| Compound | Symmetry | System | Theory | Remark | Result | experiment |
|---|---|---|---|---|---|---|
| lanthanum silver oxysulfide (LaAgOS) | P4/nmm, No. 129 | (100) slab, 4.0 Å thick layer | PBE+D3(BJ) | - | calculated smallest direct gap 1.454 eV | - |
| MnCdV$_2$O$_7$ | C2, No. 5 | - | r2SCANh | not the ground state | magnetic moment 0.45 μB per atom | - |
| MnCoSb$_6$ | C2/m, No. 12 | neutral Sb vacancy defect (Vac$_{\mathrm{Sb}}$) (site 1 of 4), 32-atom simulation cell, with respect to the elemental phases | r²SCAN | doubtful: it includes the strain energy of another functional's geometry | formation energy 1.73 eV | - |
| HfZrTiN$_3$ | P3m1, No. 156 | N-site C (C$_{\mathrm{N}}$) (next to 3 Hf and 3 Zr), substituted fraction x = 1/12 | LDA | - | density of states within about 0.4 eV of the Fermi level 0.334 states/eV per atom | - |
| Ta$_2$NbSi$_6$ | C222, No. 21 | - | r²SCAN | - | lattice constant a 4.785 Å; lattice constant b 8.290 Å; lattice constant c 6.563 Å | - |
| InSbSe$_3$ | R3m, No. 160 | nanosheet, 1-layer-thick film | r2SCAN+D4 | doubtful: it includes the strain energy of another functional's geometry | formation energy -0.44 eV per atom | - |
| wurtzite aluminium nitride | P6$_3$mc, No. 186 | (10$\bar{1}$0) slab, 10.8 Å thick layer | PBE | - | ionization energy 5.63 eV | AlN (P63mc): ionisation energy 9.5 eV (air-exposed epitaxial film, unchanged after sputter and anneal, synchrotron ARUPS) |
| cesium monoxide (Cs$_2$O) | R$\bar{3}$m, No. 166 | (11$\bar{2}$0) slab, 8.5 Å thick layer | r²SCAN | - | electron affinity 1.05 eV | Cs2O (R-3m): electron affinity 0.6 eV (approximate) |